With DFT (PBEsol), we obtain for niobium on the titanium site (site 2 of 3) in monoclinic Ti5Ru6Zn intermetallic in C2/m, monoclinic (sublattice concentration 1/10) a lattice constant a of 7.475 Å, a lattice constant b of 12.84 Å, a lattice constant c of 4.301 Å, a mean distance from the doped site to its 14 nearest neighbours of 2.822 Å and a change in volume per atom of 0.902 %. With DFT (PBEsol), we obtain for ruthenium on the iridium site in cubic Y4IrIn intermetallic in F-43m, cubic (sublattice concentration 1/4) a substitution energy of 1.12 eV. With MACE-MPA-0 (machine-learned potential), we obtain for tetragonal Sc5IrIn4 intermetallic in P4/mmm, tetragonal (remark: without LO-TO splitting) a highest zone-center phonon frequency of 233 cm⁻¹. Calculations on the (10-11) surface of Ti7Sn4 in R-3m (9.5 Å film) with HSE06 hybrid DFT yield a work function of 3.76 eV. Calculations on Sn substituting for In (next to 2 P and 2 Sb) in In5P2AsSb2 in I-4m2 (1 in 25) with BLYP yield a computed gap between filled and empty levels of 0.000 eV. Calculations on a (010)-oriented surface of monoclinic potassium lithium hafnium selenide K2Li2HfSe4 in C2/m, monoclinic (d_slab = 4.0 Å) with N12-SX yield an ionization potential of 5.18 eV. With vdW-DF-C09, we obtain for cubic zinc copper oxide ZnCu3O4 in Pm-3m, cubic a volume of 9.3 Å³ per atom. Calculations on tetragonal yttrium telluride YTe2 in P4/nmm, tetragonal with r2SCAN+rVV10 (remark: doubtful) yield a density of states within about 0.4 eV of the Fermi level of 0.140 states/eV per atom. Calculations on a (010)-oriented surface of monoclinic ordered In0.5Ga0.5As0.5Sb0.5 in Cm, monoclinic (d_slab = 4.3 Å) with HSE06 hybrid DFT yield a computed smallest direct gap of 2.096 eV. With vdW-DF3-opt2, we obtain for a (110)-oriented surface of cubic lithium scandium iridium antimonide LiScIrSb in F-43m, cubic (d_slab = 4.5 Å) a work function of 2.84 eV. Calculations on orthorhombic ordered BaSe0.75Te0.25 in Pmmm, orthorhombic with MACE-MPA-0 (machine-learned potential) yield a shear modulus (Hill average) of 21.69 GPa, a Young's modulus (Hill average) of 54.19 GPa, a Poisson's ratio (Hill average) of 0.249, a longitudinal speed of sound in a polycrystal of 3.649 km/s, a transverse speed of sound in a polycrystal of 2.108 km/s and an elastic Debye temperature of 205.7 K. Calculations on the (110) surface of Ca2Hf3O8 in C2/m (5.5 Å film) with DFT-LDA yield a computed band gap of 3.49 eV. With HSE06 hybrid DFT, we obtain for a (110)-oriented surface of tetragonal Ti4WCo3 intermetallic in P4/mmm, tetragonal (d_slab = 10.7 Å) a work function of 4.39 eV. With DFT (PBEsol), we obtain for chlorine on the copper site in cubic copper(I) tetracyanoborate in P-43m, cubic (sublattice concentration 1/4) a substitution energy of 3.00 eV. With mBEEF, we obtain for a (010)-oriented surface of orthorhombic AgO8ScTe2 in Cmmm, orthorhombic (d_slab = 10.7 Å) (remark: doubtful: it includes the strain energy of another functional's geometry) a surface energy of 0.22 J/m². With r2SCAN meta-GGA, we obtain for a neutral missing fluorine atom (4-fold site) in PbCl2-type calcium difluoride (supercell size: 24 atoms) a net spin moment of the cell of 1 μB and a largest spin moment on one atom of 0.050 μB. With r2SCAN meta-GGA, we obtain for tetragonal LaNb2Al4 intermetallic in I4/mmm, tetragonal a volume of 19.4 Å³ per atom. Calculations on rhombohedral ordered PbSnS1.5Se0.5 in R-3m, rhombohedral with LAK (remark: doubtful: it includes the strain energy of another functional's geometry) yield a formation energy of -0.55 eV per atom. With r2SCAN+D3(BJ)-ATM+SOC, we obtain for the (10-10) surface of La6RhSn2 in P-62m (22.0 Å film) (remark: doubtful: it includes the strain energy of another functional's geometry) a surface energy of 0.95 J/m². With HISS, we obtain for orthorhombic Ca2PtAu intermetallic in Amm2, orthorhombic a density of states within about 0.4 eV of the Fermi level of 0.309 states/eV per atom. Calculations on the (100) surface of Ti2CoIn in C2/m (18.5 Å film) with HSE06 hybrid DFT yield a density of states within about 0.2 eV of the Fermi level of 0.507 states/eV per atom. Calculations on a (100)-oriented surface of tetragonal iridium monoboride in P4/nmm, tetragonal (d_slab = 17.1 Å) with r2SCAN+SOC yield a surface energy of 2.42 J/m². Calculations on gold on the zinc site in tetragonal ordered Cd0.5Zn0.5SiAs2 in I-4, tetragonal (sublattice concentration 1/8) with r2SCAN0 (remark: doubtful) yield a net spin moment of the cell of 1 μB. With vdW-DF, we obtain for cubic V6PtIn intermetallic in Pm-3, cubic a density of states within about 0.4 eV of the Fermi level of 1.268 states/eV per atom. With HSE06 hybrid DFT, we obtain for the neutral nitrogen self-interstitial in orthorhombic tantalum niobium nitride Ta6NbN7 in Amm2, orthorhombic (pure-element reservoirs, 28-atom supercell) (remark: doubtful: it includes the strain energy of another functional's geometry) a formation energy of 5.66 eV. Calculations on a (11-20)-oriented surface of trigonal Pt7Ni2 intermetallic in P-31m, trigonal (d_slab = 4.7 Å) with r2SCAN meta-GGA yield a computed band gap of 0.00 eV. Calculations on a (010)-oriented surface of monoclinic iron bismuth tin oxide FeBi2SnO6 in P21/c, monoclinic (d_slab = 6.0 Å) with DFT (PBEsol) yield a largest spin moment on one atom of 3.316 μB. With HISS, we obtain for a (100)-oriented surface of tetragonal cesium ruthenium oxide Cs4RuO4 in I4/m, tetragonal (d_slab = 17.0 Å) (remark: not the ground state) a largest spin moment on one atom of 1.230 μB. Calculations on cubic Nb3In intermetallic in Pm-3n, cubic with r2SCAN+SOC yield a density of states within about 0.4 eV of the Fermi level of 1.264 states/eV per atom. Calculations on monoclinic FLuO3Se in P21/m, monoclinic with SevenNet-l3i5 (machine-learned potential) yield a volume of 16.2 Å³ per atom. With DFT (PBEsol), we obtain for a (100)-oriented surface of monoclinic AuClCsF2 in C2/m, monoclinic (d_slab = 9.4 Å) an electron affinity of 4.78 eV. Experiment gives Cr (Im-3m) a mean surface energy of 2.3 J/m² (at the melting point). With PBEsol+SOC, we obtain for the (311) surface of Cr in Im-3m (3.8 Å film) (remark: doubtful) a surface energy of 3.61 J/m².